Task: estimate the r2SCAN result for an O atom (bonded to 4 In; 3.70 Å from the defect) at an O vacancy (charge +2; the missing O was bonded to 3 In and 1 Ga; nearest metals In at 2.0 Å, In at 2.2 Å, Ga at 2.8 Å, In at 2.8 Å and In at 3.5 Å) in melt-quenched amorphous InGaZnO4 (quench rate 270 K/ps) (remark: not checked against measurements; a learned potential made the glass; the structure isn't a minimum in HSE06; includes a lasting rearrangement of the glass; without the cell's charged background, about 0.2 eV higher per unit of positive charge; with the core hole its sign may differ).
Answer: initial-state oxygen 1s core-electron binding energy minus its mean value in the film without defects -0.33 eV and initial-state O 1s core-level shift (CLS) from the same atom's binding energy in the pristine structure -0.35 eV

Q: What does r2SCAN give for an O atom (bonded to 2 Ga and 1 Zn; 3.47 Å from the defect) at an O vacancy holding one H (charge -1; as H on metal; the missing O was bonded to 3 Ga; nearest metals Ga at 1.8 Å, Ga at 2.2 Å, Ga at 2.4 Å, Ga at 2.8 Å and Zn at 3.2 Å) in amorphous mixed oxide of indium, gallium and zinc in the atomic proportions 1:4:1 (remark: not checked against measurements; a learned potential made the glass; it may ionize in a larger cell; metals trap two of the electrons, and in HSE06 such forms are almost never as stable as charge +1; without the cell's charged background, about 0.2 eV higher per unit of positive charge; with the core hole its sign may differ)?
A: The initial-state oxygen 1s core-electron binding energy minus its mean value in the film without defects is -0.42 eV and the initial-state O 1s core-level shift (CLS) from the same atom's binding energy in the pristine structure is -0.05 eV.

Task: estimate the r2SCAN result for an O atom (of a hydroxyl; neighbours Ga at 1.87 Å (which has 4 O), In at 2.13 Å (5 O); H at 1.001 Å; 1.0 Å from the defect) at interstitial H (charge +1; as a hydroxyl; nearest metals In at 2.5 Å, Ga at 2.5 Å, In at 2.6 Å, Ga at 3.0 Å and Ga at 3.0 Å) in amorphous In-Ga-Zn oxide (In:Ga:Zn = 1:2:1) (remark: not checked against measurements; a learned potential made the glass; includes a lasting rearrangement of the glass; without the cell's charged background, about 0.2 eV higher per unit of positive charge; with the core hole its sign may differ).
Answer: initial-state oxygen 1s core-electron binding energy minus its mean value in the film without defects 0.59 eV and initial-state O 1s core-level shift (CLS) from the same atom's binding energy in the pristine structure 0.36 eV

Q: What does r2SCAN give for an O atom (bonded to 1 Ga and 2 Zn; 3.88 Å from the defect) at an O vacancy holding two H (charge +2; as one H on metal and a hydroxyl; the missing O was bonded to 2 Ga and 1 Zn; nearest metals Ga at 1.7 Å, Ga at 2.1 Å, Zn at 2.2 Å, Zn at 3.3 Å and Zn at 3.5 Å) in amorphous Ga-Zn oxide (Ga:Zn = 1:1) (remark: not checked against measurements; a learned potential made the glass; without the cell's charged background, about 0.2 eV higher per unit of positive charge; with the core hole its sign may differ)?
A: The initial-state oxygen 1s core-electron binding energy minus its mean value in the film without defects is 0.05 eV and the initial-state O 1s core-level shift (CLS) from the same atom's binding energy in the pristine structure is 0.12 eV.

Q: What does r2SCAN give for an O atom (neighbours In at 2.08 Å (which has 6 O), In at 2.12 Å (5 O), In at 2.17 Å (5 O)) in amorphous mixed oxide of indium, gallium and zinc in the atomic proportions 10:1:1 (defect-free, quenched sample 4) (remark: not checked against measurements; a learned potential made the glass)?
A: The initial-state oxygen 1s core-electron binding energy minus its mean value in the film without defects is -0.46 eV.

Q: What does r2SCAN give for an O atom (bonded to 3 In and 1 Zn; 3.05 Å from the defect) at interstitial H (charge +1; as a hydroxyl; nearest metals Zn at 2.3 Å, In at 2.6 Å, In at 2.6 Å, Zn at 2.6 Å and In at 3.0 Å) in amorphous mixed oxide of indium, gallium and zinc in the atomic proportions 4:2:3 (remark: not checked against measurements; a learned potential made the glass; the structure isn't a minimum in HSE06; includes a lasting rearrangement of the glass; without the cell's charged background, about 0.2 eV higher per unit of positive charge; with the core hole its sign may differ)?
A: The initial-state oxygen 1s core-electron binding energy minus its mean value in the film without defects is -0.32 eV and the initial-state O 1s core-level shift (CLS) from the same atom's binding energy in the pristine structure is 0.02 eV.

Task: estimate the r2SCAN result for an O atom (bonded to 4 In; to 5 In without the defect; 2.92 Å from the defect) at interstitial H (charge -1; as a hydroxyl; nearest metals In at 2.4 Å, In at 2.6 Å, In at 2.7 Å, In at 2.8 Å and Ga at 3.1 Å) in a-In-Ga-O (cation ratio In:Ga = 2:1) (remark: not checked against measurements; a learned potential made the glass; metals trap two of the electrons, and in HSE06 such forms are almost never as stable as charge +1; without the cell's charged background, about 0.2 eV higher per unit of positive charge; with the core hole its sign may differ).
Answer: initial-state oxygen 1s core-electron binding energy minus its mean value in the film without defects -0.04 eV and initial-state O 1s core-level shift (CLS) from the same atom's binding energy in the pristine structure -0.02 eV

Task: estimate the r2SCAN result for an O atom (bonded to 1 In, 1 Ga and 2 Zn; 3.99 Å from the defect) at interstitial H (charge +1; as a hydroxyl; nearest metals Zn at 2.4 Å, Zn at 2.5 Å, Zn at 2.7 Å, Ga at 2.9 Å and In at 2.9 Å) in amorphous In-Ga-Zn oxide (In:Ga:Zn = 1:3:6) (remark: not checked against measurements; a learned potential made the glass; without the cell's charged background, about 0.2 eV higher per unit of positive charge; with the core hole its sign may differ).
Answer: initial-state oxygen 1s core-electron binding energy minus its mean value in the film without defects 0.18 eV and initial-state O 1s core-level shift (CLS) from the same atom's binding energy in the pristine structure 0.17 eV

Task: estimate the r2SCAN result for an O atom (bonded to 1 In and 2 Ga; 2.99 Å from the defect) at an O vacancy holding one H (charge -1; as H on metal; the missing O was bonded to 1 In and 2 Ga; nearest metals Ga at 1.9 Å, Ga at 2.1 Å, In at 2.2 Å, In at 3.5 Å and Ga at 3.7 Å) in a-In-Ga-O (cation ratio In:Ga = 1:1) (remark: not checked against measurements; a learned potential made the glass; metals trap two of the electrons, and in HSE06 such forms are almost never as stable as charge +1; without the cell's charged background, about 0.2 eV higher per unit of positive charge; with the core hole its sign may differ).
Answer: initial-state oxygen 1s core-electron binding energy minus its mean value in the film without defects -0.30 eV and initial-state O 1s core-level shift (CLS) from the same atom's binding energy in the pristine structure -0.10 eV

Q: What does r2SCAN give for an O atom (bonded to 1 In and 3 Zn; to 1 In and 4 Zn without the defect; 3.80 Å from the defect) at an O vacancy holding one H (charge -1; as H on metal; the missing O was bonded to 1 In and 3 Zn; nearest metals In at 1.4 Å, Zn at 1.8 Å, Zn at 2.1 Å, Zn at 2.7 Å and Zn at 3.3 Å) in a-In-Zn-O (cation ratio In:Zn = 1:3) (remark: not checked against measurements; a learned potential made the glass; it may ionize in a larger cell; metals trap two of the electrons, and in HSE06 such forms are almost never as stable as charge +1; without the cell's charged background, about 0.2 eV higher per unit of positive charge; with the core hole its sign may differ)?
A: The initial-state oxygen 1s core-electron binding energy minus its mean value in the film without defects is -0.21 eV and the initial-state O 1s core-level shift (CLS) from the same atom's binding energy in the pristine structure is -0.13 eV.

Task: estimate the PBEsol on r2SCAN geometries result for the model's only O atom bonded to two Hf and two Ta in the amorphous HfO2 in a stack of amorphous HfO2 film with TaN(001) top and bottom electrodes and 4.8 × 10¹⁴ cm⁻² of extra oxygen (remark: atoms' shifts narrowly missed their lab check; one small model of the interface; the stack has a lower, rebuilt form; the shift's zero is unsure by a few tenths of an eV).
Answer: initial-state O 1s binding-energy shift (relative to the mean line 3 to 5.5 Å from the metal in the amorphous HfO2) 0.27 eV